DFT results

KAgO2 (C2/c); r²SCAN; maximum phonon frequency at Γ (simulation cell) 595.8 cm-1
Rb2Na2TiSe4 (C222, No. 21); PET-MAD-S 1.6 (machine-learned potential); maximum phonon frequency at Γ (simulation cell) 340.2 cm-1
monoclinic CaSi2O5; GGA-PBEsol; maximum phonon frequency at Γ (simulation cell) 998.4 cm-1
In4AsN2P (Cm); PET-MAD-S 1.6 (machine-learned potential); maximum phonon frequency at Γ (simulation cell) 489.6 cm-1; E_mix (ref. In4N3P and In4As3P, both Cm) 88.43 meV per atom
FrCdI3 (Pm-3m); LDA+SOC; maximum phonon frequency at Γ (simulation cell) 124.7 cm-1; Hill-averaged Poisson ratio 0.310; polycrystalline P-wave velocity 2.659 km/s; transverse wave speed c_T in a polycrystalline solid 1.396 km/s; Debye temperature (elastic) 136.8 K
InPbI2Br (Cm, No. 8); HSE; maximum phonon frequency at Γ (simulation cell) 137.4 cm-1
K2BiF6 (P-3m1, No. 164); r²SCAN; maximum phonon frequency at Γ (simulation cell) 482.0 cm-1
Y2ScCuAg2O6 (C2, No. 5); r²SCAN; maximum phonon frequency at Γ (simulation cell) 640.0 cm-1; E_mix (ref. Y2ScCu3O6 and Y2ScAg3O6, both C2/m) 14.46 meV per atom